Q: What does r2SCAN+rVV10//rev-vdW-DF2 give for the reaction CH3CH(CH3)OH* → CH3CH(CH3)O* + H* on Ru(0001) precovered with 2.5 acac per nm² (1.59 nm² cell, acac: acetylacetonate) (remark: the same calculation in rev-vdW-DF2 missed its lab check on clean surfaces' barriers; the barrier may be too high, as the path starts above the reactants' lowest state; the clean surface's cell may differ in width)?
A: The energy of the transition state less that on the clean surface, both relative to the gas is 0.28 eV.